According to r2SCAN+rVV10, rhombohedral strontium iridium oxide Sr4IrO6 [R-3c] (remark: the magnetic order is undecided) has a net moment of 0.09 μB/atom.

At the r2SCAN+rVV10 level, rhombohedral intermetallic RbCu9Sn4 [R-3m] shows a net moment of 0.00 μB/atom.

According to r2SCAN+rVV10, orthorhombic cadmium indium bromide CdInBr3 [Cmcm] has a net moment of 0.00 μB/atom.

At the HSE06 level, MgNiIr5CdB2 [Cmmm] (remark: the magnetic order is undecided) shows a net moment of 0.00 μB/atom.

At the r2SCAN level, hexagonal Na3TmSi2O7 [P63] (remark: 4f moments left out) shows a net moment of 0.00 μB/atom.

According to r2SCAN, trigonal intermetallic Rh2In2Sn [P-3m1] has a net moment of 0.00 μB/atom.

According to r2SCAN+rVV10, hexagonal lithium palladium gold hydride Li2Pd3AuH3 [P-62m] has a net moment of 0.00 μB/atom.

At the r2SCANh level, tetragonal LaSmO2I2 [P4mm] (remark: 4f moments left out) shows a net moment of 0.00 μB/atom.

According to r2SCAN, orthorhombic Cu2Cd2Zn2GeS7 [Imm2] has a net moment of 0.00 μB/atom.

According to r2SCAN, hexagonal yttrium magnesium nitride Y2Mg3N4 [P63/mmc] has a net moment of 0.00 μB/atom.

According to r2SCAN+rVV10, tetragonal rubidium lithium zinc sulfide RbLiZnS2 [I-4m2] has a net moment of 0.00 μB/atom.

At the r2SCAN level, hexagonal Ti3AsS3 [P63/m] (remark: the magnetic order is undecided) shows a net moment of 0.00 μB/atom.

At the revTPSS level, cubic copper phosphide Cu2P [Fm-3m] shows a net moment of 0.00 μB/atom.

According to HSE06, Ba16OSe15 [Im-3m] has a net moment of 0.00 μB/atom.

At the r2SCAN level, tetragonal intermetallic LiReAl2 [P4/mmm] shows a net moment of 0.00 μB/atom.

According to r2SCAN, tetragonal LiY3Sc4Si3Te [P4/nmm] (remark: the magnetic order is undecided) has a net moment of 0.26 μB/atom.

According to r2SCAN, cubic calcium iridium germanide Ca3Ir4Ge13 [Pm-3n] has a net moment of 0.00 μB/atom.

According to r2SCAN+rVV10, orthorhombic Al6As4S3 [Cmc21] has a net moment of 0.00 μB/atom.

According to r2SCAN, monoclinic potassium magnesium zirconium fluoride KMgZrF7 [P21/c] has a net moment of 0.00 μB/atom.

According to r2SCAN, monoclinic yttrium bismuth oxide Y4Bi2O11 [C2] has a net moment of 0.00 μB/atom.

At the r2SCAN level, orthorhombic LiBC7 [Pmmm] shows a net moment of 0.00 μB/atom.

At the r2SCAN level, orthorhombic Rb2GeO3 [Cmc21] shows a net moment of 0.00 μB/atom.

According to r2SCAN, hexagonal intermetallic LaCo2Al3 [P6/mmm] (remark: the magnetic order is undecided) has a net moment of 0.47 μB/atom.

According to r2SCAN, tetragonal NbC (niobium(IV) carbide) [P4/mmm] has a net moment of 0.00 μB/atom.

At the r2SCAN+rVV10 level, GeNb2Se4 [P21/c] shows a net moment of 0.00 μB/atom.

According to r2SCAN+rVV10, tetragonal Pb2SeF2 [I4/mmm] has a net moment of 0.00 μB/atom.

According to r2SCAN, hexagonal uranium tantalum carbide UTaC2 [P63/mmc] has a net moment of 0.27 μB/atom.

According to HSE06, orthorhombic lutetium yttrium aluminum oxide LuYAl2O6 [Pmn21] has a net moment of 0.00 μB/atom.

At the r2SCAN level, cubic protactinium arsenide PaAs [Fm-3m] shows a net moment of 0.00 μB/atom.

At the r2SCAN+rVV10 level, tetragonal Cd2AlSbCl4 [I41/a] shows a net moment of 0.00 μB/atom.

According to r2SCAN+rVV10, caesium silver antimony bromide double perovskite has a net moment of 0.00 μB/atom.

At the HSE06+D3 level, trigonal B17AsN18 [P3m1] shows a net moment of 0.00 μB/atom.